## Si(001)(2×1)-H, band of the Si-H stretch of SiH2 bonded to two Si (the lower in wavenumber of 2 such; one mode per cell) at the reacting site before the step H* + H* → H2(g) (with one atom from each of two neighbouring top atoms that aren't dimerised (SiH-H and GeH-H); each site atom also has an outer H), 2.4 nm² cell
rev-vdW-DF2 results
harmonic frequency: 2091 1/cm